{"formula": "C dangling bond (backed by three C, a C on a Si site of the top layer) with B in place of the C near the interface of SiO2 on the polar faces of 4H-SiC (model 4)", "case": "interface 1 (SiO2 on the silicon face, (0001), of 4H-SiC), 1.1 Å into the 4H-SiC", "xc": "r²SCAN", "remark": "one site in one model; not checked against measurements", "passivation reaction energy (negative if exothermic) exchanging atoms with α-rhombohedral B and graphite (Fermi level at mid-gap of 4H-SiC) [eV]": -2.87}